ScTi$_3$Cl$_8$ (No. 3) was studied in r2SCAN+U+rVV10, where its energy of formation equals -1.95 eV/atom.
Within r2SCAN+D4, H3PO2 (P21) is found to have an energy of formation of -1.05 eV/atom. Measurements on H3PO2 (P21212) find a formation enthalpy of -144.5 kcal/mol (relative to white phosphorus).
Within r²SCAN, Co$_3$ZnAl$_2$ (No. 164) is found to have an energy of formation of -0.32 eV/atom.
Within r²SCAN, Sc$_2$CoIr$_5$B$_2$ (No. 127) is found to have an energy of formation of -0.75 eV/atom.
ZrPtGe (No. 62) was studied in HSE, where its energy of formation equals -1.17 eV/atom.
Ni(NH$_3$)$_2$Br$_2$ (No. 44) was studied in r2SCAN+rVV10, where its energy of formation equals -0.54 eV/atom.
Within r²SCAN, RhCu$_2$ (No. 164) is found to have an energy of formation of 0.04 eV/atom.
Na$_2$Ge$_3$O$_6$ (No. 148) was studied in r²SCAN, where its energy of formation equals -1.74 eV/atom.